When the (100) surface of Ca4P2O in I4/mmm (9.0 Å film) is calculated with GGA-PBE, the VBM depth below vacuum is 3.0 eV.

When a two-dimensional crystal of HfSSe in No. 156 (3L) is calculated with PBE+D3(BJ), the EA is 5.1 eV.